Compound & Symmetry & System & Theory & Remark & Result \\
\hline
Si$_{5}$C & P$\bar{4}$m2 & C-site B, 1 of 8 replaced & HISS & - & density of states within about 0.4 eV of the Fermi energy 0.066 states/eV per atom \\
Sn$_{2}$Pd$_{9}$Hf & P4/mmm & Sn-site Al, 1 of 4 replaced & LDA & - & density of states within about 0.4 eV of the Fermi energy 0.386 states/eV per atom \\
Cu$_{3}$IrMg$_{4}$ & P4/mmm & - & rMS-RPBEl & - & density of states within about 0.4 eV of the Fermi energy 0.372 states/eV per atom \\
InRh$_{4}$TiMg$_{2}$ & P4/mmm & neutral In vacancy, supercell size: 32 atoms & HSE06 & - & density of states within about 0.4 eV of the Fermi energy 0.306 states/eV per atom \\
MnFe9Co2 & P4/mmm & Mo substituting for Fe (site 4 of 4), 1 in 18 & r2SCAN & doubtful & density of states within about 0.4 eV of the Fermi energy 0.574 states/eV per atom; spin polarization near the Fermi level -14.49 %; total spin magnetic moment of the cell 53.48 μB; largest atomic spin magnetic moment 2.733 μB \\
Ni$_{3}$RuSi$_{4}$ & R3 & Si-site Ge (next to 6 Ni, 1 Ru and 6 Si), 1 of 16 replaced & r²SCAN+SOC & - & density of states within about 0.4 eV of the Fermi energy 0.292 states/eV per atom \\
PtSn$_{2}$TaSe$_{8}$ & P3m1 & - & vdW-DF-cx & - & density of states within about 0.4 eV of the Fermi energy 0.228 states/eV per atom \\
Al$_{3}$Cu$_{2}$Ir & P4/mmm & neutral antisite Al on the Cu sublattice, supercell size: 24 atoms & rev-vdW-DF2 & - & density of states within about 0.4 eV of the Fermi energy 0.306 states/eV per atom \\
Ti$_{5}$Te$_{4}$ & I4/m & Ti-site Sb (12-fold site), 1 of 15 replaced & PBEsol & - & density of states within about 0.4 eV of the Fermi energy 0.775 states/eV per atom \\
AlPt$_{5}$Hf & P4/mmm & Pt-site Ni (11-fold site), 1 of 20 replaced & TASK & - & density of states within about 0.4 eV of the Fermi energy 0.326 states/eV per atom \\
GaMg & P$\bar{1}$ & - & MS1 & - & density of states within about 0.4 eV of the Fermi energy 0.316 states/eV per atom \\
Al$_{4}$CuAg$_{2}$Ir & P3m1 & - & vdW-DF & - & density of states within about 0.4 eV of the Fermi energy 0.249 states/eV per atom \\
PdV$_{4}$S$_{8}$ & I$\bar{4}$m2 & neutral S vacancy (3-fold site), supercell size: 26 atoms & PBEsol & doubtful: the cell, or its vacuum, may be too small for this result & density of states within about 0.4 eV of the Fermi energy 0.688 states/eV per atom \\
Co$_{8}$ScMo$_{3}$ & C2 & dopants far apart & AM05 & - & density of states within about 0.4 eV of the Fermi energy 1.262 states/eV per atom; spin polarization near the Fermi level -10.77 %; total spin magnetic moment of the cell 6.397 μB; largest atomic spin magnetic moment 1.180 μB \\
La$_{4}$SbN$_{2}$ & P2$_{1}$/m & neutral Sb vacancy, supercell size: 28 atoms & PBEsol & - & density of states within about 0.4 eV of the Fermi energy 0.705 states/eV per atom \\
Y$_{4}$AsP$_{2}$ & P2$_{1}$/m & neutral antisite As on the P sublattice, supercell size: 28 atoms & rev-vdW-DF2 & - & density of states within about 0.4 eV of the Fermi energy 0.593 states/eV per atom \\
Pd & Fm-3m & Re substituting for Pd, 3.7% Re & HISS & - & density of states within about 0.4 eV of the Fermi energy 0.953 states/eV per atom \\
Nb$_{2}$TiZrSi$_{8}$ & C222 & - & optB88-vdW & - & density of states within about 0.4 eV of the Fermi energy 0.277 states/eV per atom \\
V3Mo3B4 & C2 & Cr substituting for V (6-fold site), 1 in 9 & LDA & - & density of states within about 0.4 eV of the Fermi energy 0.509 states/eV per atom \\
W$_{3}$TaS$_{2}$Se$_{6}$ & Pm & - & LDA & - & density of states within about 0.4 eV of the Fermi energy 0.280 states/eV per atom \\
HfSi2 & C2/c & Rh substituting for Si (next to 4 Hf and 4 Si), 1 in 20 & GAM & doubtful: it relaxed to a cell whose proportions differ from the given one's by over 8% & density of states within about 0.4 eV of the Fermi energy 0.287 states/eV per atom \\
Y$_{5}$Ge$_{3}$ & P6$_{3}$/mcm & Ge-site As, 1 of 12 replaced & LDA & - & density of states within about 0.4 eV of the Fermi energy 0.670 states/eV per atom \\
Ga$_{2}$ZnCoSc$_{4}$ & R$\bar{3}$m & - & r2SCAN & - & density of states within about 0.4 eV of the Fermi energy 0.449 states/eV per atom; spin polarization near the Fermi level 1.22 %; largest atomic spin magnetic moment 1.676 μB \\
GeSi3C & R3m & Al substituting for Si (site 3 of 6), 1 in 18 & r2SCAN & - & density of states within about 0.4 eV of the Fermi energy 0.106 states/eV per atom \\
In$_{4}$Rh$_{6}$TiHf & Amm2 & - & r2SCAN & - & density of states within about 0.4 eV of the Fermi energy 0.460 states/eV per atom; E$_{mix}$ (ref. TiRh$_{3}$In$_{2}$ and HfRh$_{3}$In$_{2}$, both Cmmm) 3.637 meV atom⁻¹ \\
Ti7Al6 & R-3m & neutral Ti vacancy (6-fold site), 52-atom cell & PBEsol & - & density of states within about 0.4 eV of the Fermi energy 0.847 states/eV per atom \\
La$_{5}$Ge$_{2}$Sb & Fmmm & Ge-site Pb (site 2 of 2), 1 of 8 replaced & HSE06 & - & density of states within about 0.4 eV of the Fermi energy 0.942 states/eV per atom \\
In5GeSe3S & Cm & - & BEEF-vdW & - & density of states within about 0.4 eV of the Fermi energy 0.269 states/eV per atom \\
SnNbTi$_{2}$ & P4/mmm & neutral antisite Ti on the Sn sublattice, supercell size: 32 atoms & MS-PBEl & - & density of states within about 0.4 eV of the Fermi energy 0.965 states/eV per atom \\
PbCuSm & Cmc2$_{1}$ & - & PBEsol & - & density of states within about 0.4 eV of the Fermi energy 2.843 states/eV per atom; spin polarization near the Fermi level 79.85 %; largest atomic spin magnetic moment 5.376 μB \\
tI32-BaGe$_{3}$ & - & - & PBEsol+D3(BJ) & - & density of states within about 0.4 eV of the Fermi energy 0.434 states/eV per atom \\
InCo$_{2}$Y$_{2}$ & C2/c & - & r²SCAN+rVV10 & - & density of states within about 0.4 eV of the Fermi energy 0.865 states/eV per atom; spin polarization near the Fermi level -30.56 %; largest atomic spin magnetic moment 1.232 μB \\